{"formula": "(110)-oriented Cu2ErIn surface", "sg": "Fm-3m", "case": "4.6 Å film", "xc": "PBEsol", "surface energy γ [J m⁻²]": 1.10}
{"formula": "(101)-oriented AgBa4In surface", "sg": "P4/mmm", "case": "15.9 Å film", "xc": "SOGGA", "remark": "doubtful: it includes the strain energy of another functional's geometry", "surface energy γ [J m⁻²]": 0.51}
{"formula": "(110)-oriented CrMnV4 surface", "sg": "P4/mmm", "case": "8.1 Å film", "xc": "MACE-MPA-0 (machine-learned potential)", "surface energy γ [J m⁻²]": 2.70}
{"formula": "Pd6AgZn2", "sg": "Fmmm", "case": "(010) surface, 10.9 Å film", "xc": "SOGGA", "surface energy γ [J m⁻²]": 1.96}
{"formula": "(110)-oriented SrTl surface", "sg": "Pm-3m", "case": "14.2 Å film", "xc": "r2SCAN", "surface energy γ [J m⁻²]": 0.56}
{"formula": "(0001)-oriented Co9NbTa2 surface", "sg": "R-3m", "case": "18.5 Å film", "xc": "MACE-MPA-0 (machine-learned potential)", "surface energy γ [J m⁻²]": 2.55}
{"formula": "(100)-oriented Se2Zr3 surface", "sg": "I4/mmm", "case": "5.5 Å film", "xc": "PBEsol", "surface energy γ [J m⁻²]": 1.65}
{"formula": "(110)-oriented NiO4Ta surface", "sg": "I4_1md", "case": "4.6 Å film", "xc": "HSE06", "surface energy γ [J m⁻²]": 0.87}
{"formula": "(010)-oriented Al3CoCuRh surface", "sg": "Amm2", "case": "4.1 Å film", "xc": "HSE06", "remark": "doubtful: it includes the strain energy of another functional's geometry", "surface energy γ [J m⁻²]": 1.73}
{"formula": "(110)-oriented ordered Ag2Te0.5Se2.5 surface", "sg": "I4/m", "case": "6.2 Å film", "xc": "rMS-RPBEl", "remark": "doubtful: it includes the strain energy of another functional's geometry", "surface energy γ [J m⁻²]": 0.26}
{"formula": "(10-10)-oriented NiAs-type NiPo surface", "case": "7.2 Å film", "xc": "PET-MAD-S 1.6 (machine-learned potential)", "surface energy γ [J m⁻²]": 0.57}
{"formula": "(100)-oriented Au2GaLa2 surface", "sg": "P4/mbm", "case": "3.9 Å film", "xc": "r2SCAN", "surface energy γ [J m⁻²]": 1.04}